AlInPt4Y2, (10-10)-oriented film, approximately 8 Å thick / PBEsol / a-axis length 4.418 Å / unit-cell edge length b 9.006 Å / ⟨dNN⟩ 2.645 Å / height difference Δz between the highest and lowest atoms 6.217 Å